formula; method; remark; shortest adatom–Ag bond length at the saddle point of the hop with the lowest activation energy [angstrom]; saddle-point height over the outermost atom of the clean surface, lowest-energy hopping path [angstrom]; Bader charge at the transition state of the lowest-barrier hop [e]; adatom spin moment magnitude (Hirshfeld) at the lowest-barrier hopping saddle point [Bohr magnetons]
a single Ir adatom on Ag(100); r²SCAN+rVV10; functionals disagree on its spin; 2.57; 1.93; -0.25; 1.88